Crystal, System, Theory, Outward normal displacement Δz of SiCl at 9.72 fs [Å], Outward normal displacement Δz of SiCl at 20.2 fs [Å], Outward normal displacement Δz of SiCl at 33.85 fs [Å], Outward normal displacement Δz of SiCl at 50.62 fs [Å], Outward normal displacement Δz of SiCl at 69.29 fs [Å], Outward normal displacement Δz of SiCl at 91.63 fs [Å]
"chlorine-modified silicon (100) (starting surface: clean, p(2×2) asymmetric dimers, amount added: 6.8 atoms/nm²)", "recoil ejection of SiCl from the surface, individual trajectory after a 9.526 eV surface-normal kick toward the vacuum on SiCl as a whole, linked to the slab by 3 Si–Si bonds, its Si located 1.94 Å below the uppermost atom, 1.18 nm² cell at 0 K", r2SCAN molecular dynamics, 0.51, 1.01, 1.55, 2.07, 2.55, 3.03